[r²SCAN] Li/Ti co-substituted wurtzite AlN with cation-site fractions of 8.33% Li and 16.7% Ti, stress-free, single Al₃₆Ti₈Li₄N₄₈ special quasirandom structure, collective polarization reversal through the hexagonal-BN-like intermediate (remark: the same calculation in r2SCAN+rVV10 missed its lab check; real films switch at far lower fields): intrinsic coercive field from the path's steepest slope (forward) = 14.9 MV/cm, intrinsic coercive field from the path's steepest slope (backward) = 16.4 MV/cm
[r²SCAN+rVV10] polar orthorhombic (Pca21) ZrO2 with Ti on 12.5% of the cation sites, (111) film at -2% biaxial strain, one quasi-random Zr28Ti4O64 cell, uniform polarization reversal through the tetragonal structure (remark: this method missed its lab check; the tetragonal structure is distorted; real films switch at far lower fields): intrinsic coercive field from the path's steepest slope (forward) = 11.0 MV/cm, intrinsic coercive field from the path's steepest slope (backward) = 9.5 MV/cm
[r²SCAN+rVV10] wurtzite-type Zn₀.₆₇Mg₀.₃₃O with strontium substituted on 16.7% of the cation sites, stress-free, single Zn₂₄Mg₁₆Sr₈O₄₈ special quasirandom structure, collective polarization reversal through the hexagonal-BN-like intermediate (remark: this method missed its lab check; real films switch at far lower fields): intrinsic coercive field from the path's steepest slope (forward) = 11.6 MV/cm, intrinsic coercive field from the path's steepest slope (backward) = 12.9 MV/cm
[LDA] polar orthorhombic ZrO₂ (space group Pca2_1) with 3.12% of the cations replaced by Sr and 3.12% by Mo, zero stress, one Zr₃₀SrMoO₆₄ SQS supercell, coherent switching path through the t-phase (remark: the same calculation in r2SCAN+rVV10 missed its lab check; real films switch at far lower fields): intrinsic coercive field from the path's steepest slope (forward) = 8.4 MV/cm, intrinsic coercive field from the path's steepest slope (backward) = 9.2 MV/cm
[LDA] polar orthorhombic (Pca21) Hf₀.₅Zr₀.₅O₂ with Ca on 6.25% of the cation sites and compensating vacancies on 3.12% of the O sites, (001) epitaxial film, biaxial strain of -2%, alloy modelled by one Hf₁₅Zr₁₅Ca₂O₆₂ SQS, spatially uniform switching where the spacer layers turn polar and the polar layers turn into spacers (remark: the same calculation in r2SCAN+rVV10 missed its lab check; real films switch at far lower fields): intrinsic coercive field from the path's steepest slope (forward) = 11.1 MV/cm, intrinsic coercive field from the path's steepest slope (backward) = 3.6 MV/cm
[r²SCAN] polar orthorhombic (Pca21) HfO₂ with Sc on 6.25% of the cation sites and compensating vacancies on 1.56% of the O sites, (001) epitaxial film, biaxial strain of -1%, alloy modelled by one Hf₃₀Sc₂O₆₃ SQS, spatially uniform switching where the spacer layers turn polar and the polar layers turn into spacers (remark: the same calculation in r2SCAN+rVV10 missed its lab check; real films switch at far lower fields): intrinsic coercive field from the path's steepest slope (forward) = 16.0 MV/cm, intrinsic coercive field from the path's steepest slope (backward) = 14.7 MV/cm
[r²SCAN+rVV10] wurtzite Al₀.₇₅Sc₀.₂₅N co-doped with Hf on 2.08% of cation sites and C on 2.08% of anion sites, stress-free, single Al₃₅Sc₁₂HfCN₄₇ special quasirandom structure, collective polarization reversal through the hexagonal-BN-like intermediate (remark: this method missed its lab check; real films switch at far lower fields): intrinsic coercive field from the path's steepest slope (forward) = 15.3 MV/cm, intrinsic coercive field from the path's steepest slope (backward) = 15.8 MV/cm
[PBEsol] polar orthorhombic (Pca21) Hf₀.₅Zr₀.₅O₂ with Ba on 3.12% of the cation sites and compensating vacancies on 1.56% of the O sites, uniform cation-plane-crossing switching path through Pbcm (oxygen crosses), (111) film, ε_biax = +1%, one quasirandom Zr₁₆Hf₁₅BaO₆₃ cell (remark: the same calculation in r2SCAN+rVV10 missed its lab check; real films switch at far lower fields): intrinsic coercive field from the path's steepest slope (forward) = 17.6 MV/cm, intrinsic coercive field from the path's steepest slope (backward) = 16.3 MV/cm
[PBEsol] polar orthorhombic (Pca21) HfO2 with Ca on 6.25% of the cation sites and compensating vacancies on 3.12% of the O sites, (111) film at +2% biaxial strain, one quasi-random Hf30Ca2O62 cell, uniform polarization reversal with the polar and spacer layers swapping roles (remark: the same calculation in r2SCAN+rVV10 missed its lab check; real films switch at far lower fields): intrinsic coercive field from the path's steepest slope (forward) = 7.4 MV/cm, intrinsic coercive field from the path's steepest slope (backward) = 5.0 MV/cm
[r²SCAN+rVV10] polar orthorhombic Hf₀.₅Zr₀.₅O₂ (space group Pca2_1) with 6.25% of the cations replaced by Sr and 12.5% by Nb, stress-free cell, one SQS of composition Hf₁₃Zr₁₃Nb₄Sr₂O₆₄, uniform +P to -P reversal, polar ↔ spacer layers (remark: this method missed its lab check; another path to the same state is lower; real films switch at far lower fields): intrinsic coercive field from the path's steepest slope (forward) = 9.4 MV/cm, intrinsic coercive field from the path's steepest slope (backward) = 9.0 MV/cm
[r²SCAN+rVV10] polar orthorhombic (Pca21) HfO2 with Sn on 6.25% of the cation sites, (111) film at +2% biaxial strain, one quasi-random Hf30Sn2O64 cell, uniform polarization reversal with the polar and spacer layers swapping roles (remark: this method missed its lab check; real films switch at far lower fields): intrinsic coercive field from the path's steepest slope (forward) = 10.9 MV/cm, intrinsic coercive field from the path's steepest slope (backward) = 10.9 MV/cm
[r²SCAN] polar orthorhombic (Pca21) Hf0.5Zr0.5O2 with Sr on 3.12% of the cation sites and compensating vacancies on 1.56% of the O sites, (111) film at +3% biaxial strain, one quasi-random Zr16Hf15SrO63 cell, uniform polarization reversal with the polar and spacer layers swapping roles (remark: the same calculation in r2SCAN+rVV10 missed its lab check; real films switch at far lower fields): intrinsic coercive field from the path's steepest slope (forward) = 7.6 MV/cm, intrinsic coercive field from the path's steepest slope (backward) = 7.5 MV/cm
[r²SCAN] Zn/Hf co-substituted wurtzite AlN with cation-site fractions of 8.33% Zn and 8.33% Hf, uniform switching path through layered-hexagonal, (0001) film, ε_biax = 0%, one quasirandom Al₄₀Zn₄Hf₄N₄₈ cell (remark: the same calculation in r2SCAN+rVV10 missed its lab check; real films switch at far lower fields): intrinsic coercive field from the path's steepest slope (forward) = 31.1 MV/cm, intrinsic coercive field from the path's steepest slope (backward) = 31.1 MV/cm
[r²SCAN+rVV10] oxygen-deficient ferroelectric o-phase Hf₀.₅Zr₀.₅O₂ (Pca2_1), uncompensated, O-site vacancy fraction 1.56%, (111) epitaxial film, biaxial strain of 0%, alloy modelled by one Hf₁₆Zr₁₆O₆₃ SQS, spatially uniform switching where the spacer layers turn polar and the polar layers turn into spacers (remark: this method missed its lab check; real films switch at far lower fields): intrinsic coercive field from the path's steepest slope (forward) = 14.8 MV/cm, intrinsic coercive field from the path's steepest slope (backward) = 12.2 MV/cm
[r²SCAN+rVV10] polar orthorhombic Hf₀.₅Zr₀.₅O₂ (space group Pca2_1) with 6.25% of the cations replaced by La and 6.25% by Ta, (001) epitaxial film, biaxial strain of 0%, alloy modelled by one Hf₁₄Zr₁₄La₂Ta₂O₆₄ SQS, spatially uniform switching where the spacer layers turn polar and the polar layers turn into spacers (remark: this method missed its lab check; real films switch at far lower fields): intrinsic coercive field from the path's steepest slope (forward) = 10.3 MV/cm, intrinsic coercive field from the path's steepest slope (backward) = 10.1 MV/cm
[LDA] Zn/Si co-substituted wurtzite GaN with cation-site fractions of 8.33% Zn and 8.33% Si, uniform switching path through layered-hexagonal, (0001) film, ε_biax = -2%, one quasirandom Ga₄₀Zn₄Si₄N₄₈ cell (remark: the same calculation in r2SCAN+rVV10 missed its lab check; real films switch at far lower fields): intrinsic coercive field from the path's steepest slope (forward) = 53.7 MV/cm, intrinsic coercive field from the path's steepest slope (backward) = 55.6 MV/cm
[r²SCAN+rVV10] polar orthorhombic HfO₂ (space group Pca2_1) with 6.25% of the cations replaced by Al and 3.12% of the anions replaced by H, σ = 0, Hf₃₀Al₂O₆₂H₂ SQS (one configuration), homogeneous P reversal through Pbcm, O anions traversing the metal planes (remark: this method missed its lab check; real films switch at far lower fields): intrinsic coercive field from the path's steepest slope (forward) = 17.8 MV/cm, intrinsic coercive field from the path's steepest slope (backward) = 15.6 MV/cm
[PBEsol] polar orthorhombic (Pca21) HfO2 with Eu on 6.25% of the cation sites and compensating vacancies on 1.56% of the O sites, stress-free, one quasi-random Hf30Eu2O63 cell, uniform polarization reversal with the polar and spacer layers swapping roles (remark: the same calculation in r2SCAN+rVV10 missed its lab check; another path to the same state is lower; real films switch at far lower fields): intrinsic coercive field from the path's steepest slope (forward) = 15.8 MV/cm, intrinsic coercive field from the path's steepest slope (backward) = 12.9 MV/cm
[r²SCAN+rVV10] wurtzite-type GaN with gadolinium substituted on 33.3% of the cation sites, uniform switching path through layered-hexagonal, (0001) film, ε_biax = +2%, one quasirandom Ga₃₂Gd₁₆N₄₈ cell (remark: this method missed its lab check; real films switch at far lower fields): intrinsic coercive field from the path's steepest slope (forward) = 25.6 MV/cm, intrinsic coercive field from the path's steepest slope (backward) = 26.0 MV/cm
[PBEsol] polar orthorhombic HfO₂ (space group Pca2_1) with 6.25% of the cations replaced by Ba and 12.5% by Ta, zero stress, one Hf₂₆Ta₄Ba₂O₆₄ SQS supercell, coherent switching path through the t-phase (remark: the same calculation in r2SCAN+rVV10 missed its lab check; the tetragonal structure is no minimum here, so the path may pass by others; real films switch at far lower fields): intrinsic coercive field from the path's steepest slope (forward) = 12.6 MV/cm, intrinsic coercive field from the path's steepest slope (backward) = 14.7 MV/cm
[LDA] polar orthorhombic (Pca21) HfO2 with Al on 6.25% of the cation sites and V on 6.25% of the cation sites, stress-free, one quasi-random Hf28Al2V2O64 cell, uniform polarization reversal with oxygen crossing the cation planes, through Pbcm (remark: the same calculation in r2SCAN+rVV10 missed its lab check; real films switch at far lower fields): intrinsic coercive field from the path's steepest slope (forward) = 14.8 MV/cm, intrinsic coercive field from the path's steepest slope (backward) = 13.5 MV/cm
[PBEsol] polar orthorhombic (Pca21) Hf₀.₂₅Zr₀.₇₅O₂ with Sc on 12.5% of the cation sites and compensating vacancies on 3.12% of the O sites, zero stress, one Zr₂₁Hf₇Sc₄O₆₂ SQS supercell, coherent switching path through the t-phase (remark: the same calculation in r2SCAN+rVV10 missed its lab check; probably an upper bound; real films switch at far lower fields): intrinsic coercive field from the path's steepest slope (forward) = 5.6 MV/cm, intrinsic coercive field from the path's steepest slope (backward) = 4.7 MV/cm
[r²SCAN] wurtzite Zn₀.₆₇Mg₀.₃₃O doped with Li on 4.17% of cation sites and charge-compensated by vacancies on 2.08% of the O sites, stress-free, single Zn₃₀Mg₁₆Li₂O₄₇ special quasirandom structure, collective polarization reversal through the hexagonal-BN-like intermediate (remark: the same calculation in r2SCAN+rVV10 missed its lab check; real films switch at far lower fields): intrinsic coercive field from the path's steepest slope (forward) = 11.2 MV/cm, intrinsic coercive field from the path's steepest slope (backward) = 10.5 MV/cm
[LDA] Be/Si co-substituted wurtzite AlN with cation-site fractions of 4.17% Be and 4.17% Si, stress-free, single Al₄₄Be₂Si₂N₄₈ special quasirandom structure, collective polarization reversal through the hexagonal-BN-like intermediate (remark: the same calculation in r2SCAN+rVV10 missed its lab check; real films switch at far lower fields): intrinsic coercive field from the path's steepest slope (forward) = 28.5 MV/cm, intrinsic coercive field from the path's steepest slope (backward) = 28.7 MV/cm
[LDA] polar orthorhombic (Pca21) HfO₂ with Ho on 12.5% of the cation sites and compensating vacancies on 3.12% of the O sites, zero stress, one Hf₂₈Ho₄O₆₂ SQS supercell, coherent switching path through the t-phase (remark: the same calculation in r2SCAN+rVV10 missed its lab check; real films switch at far lower fields): intrinsic coercive field from the path's steepest slope (forward) = 7.9 MV/cm, intrinsic coercive field from the path's steepest slope (backward) = 5.4 MV/cm
[r²SCAN] Mg-doped, O-deficient Pca2_1 ZrO₂ with Mg on 3.12% of cation sites and O vacancies on 1.56% (charge-compensating) plus 3.12% (uncompensated) of the O sites, σ = 0, Zr₃₁MgO₆₁ SQS (one configuration), homogeneous P reversal through Pbcm, O anions traversing the metal planes (remark: the same calculation in r2SCAN+rVV10 missed its lab check; real films switch at far lower fields): intrinsic coercive field from the path's steepest slope (forward) = 13.5 MV/cm, intrinsic coercive field from the path's steepest slope (backward) = 13.1 MV/cm
[r²SCAN] polar orthorhombic ZrO₂ (space group Pca2_1) with 6.25% of the cations replaced by Al and 3.12% of the anions replaced by H, zero stress, one Zr₃₀Al₂O₆₂H₂ SQS supercell, coherent switching path through the t-phase (remark: the same calculation in r2SCAN+rVV10 missed its lab check; real films switch at far lower fields): intrinsic coercive field from the path's steepest slope (forward) = 7.9 MV/cm, intrinsic coercive field from the path's steepest slope (backward) = 4.6 MV/cm
[r²SCAN+rVV10] polar orthorhombic (Pca21) ZrO2 with N on 3.12% of the anion sites and H on 3.12% of the anion sites, stress-free, Zr32O60N2H2 cell, uniform polarization reversal with the polar and spacer layers swapping roles (remark: this method missed its lab check; real films switch at far lower fields): intrinsic coercive field from the path's steepest slope (forward) = 9.7 MV/cm, intrinsic coercive field from the path's steepest slope (backward) = 4.7 MV/cm
[PBEsol] Hf₀.₅Zr₀.₅O₂ in the polar orthorhombic Pca2_1 phase, ε = -2% (biaxial), (011) film, Hf₁₆Zr₁₆O₆₄ SQS supercell, uniform P reversal along the tetragonal-mediated path (remark: the same calculation in r2SCAN+rVV10 missed its lab check; real films switch at far lower fields): intrinsic coercive field from the path's steepest slope (forward) = 13.0 MV/cm, intrinsic coercive field from the path's steepest slope (backward) = 13.5 MV/cm
[PBEsol] Li/Sc co-substituted wurtzite ZnO with cation-site fractions of 8.33% Li and 8.33% Sc, stress-free, single Zn₄₀Li₄Sc₄O₄₈ special quasirandom structure, collective polarization reversal through the hexagonal-BN-like intermediate (remark: the same calculation in r2SCAN+rVV10 missed its lab check; real films switch at far lower fields): intrinsic coercive field from the path's steepest slope (forward) = 10.9 MV/cm, intrinsic coercive field from the path's steepest slope (backward) = 9.8 MV/cm
[r²SCAN+rVV10] polar orthorhombic ZrO₂ (space group Pca2_1) with 3.12% of the cations replaced by Ba and 3.12% by W, zero stress, one Zr₃₀BaWO₆₄ SQS supercell, coherent switching path through the t-phase (remark: this method missed its lab check; real films switch at far lower fields): intrinsic coercive field from the path's steepest slope (forward) = 7.1 MV/cm, intrinsic coercive field from the path's steepest slope (backward) = 7.5 MV/cm
[PBEsol] polar orthorhombic (Pca21) ZrO2 with La on 6.25% of the cation sites and Nb on 6.25% of the cation sites, (001) film at 0% biaxial strain, one quasi-random Zr28La2Nb2O64 cell, uniform polarization reversal through the tetragonal structure (remark: the same calculation in r2SCAN+rVV10 missed its lab check; real films switch at far lower fields): intrinsic coercive field from the path's steepest slope (forward) = 7.0 MV/cm, intrinsic coercive field from the path's steepest slope (backward) = 6.9 MV/cm